Calculated properties

Ge4S2SeTe [Cm] by PET-OMat-S (machine-learned potential) (remark: doubtful: it relaxed to a cell whose proportions differ from the given one's by over 8%) -> lowest ω_opt(Γ) (< 0 if imaginary) 51.99 1/cm
beta-GaSe [P63/mmc], C atom occupying a Ga lattice site, site fraction 1/16 by LDA (remark: doubtful: it includes the strain energy of another functional's geometry) -> substitution energy E_sub 4.75 eV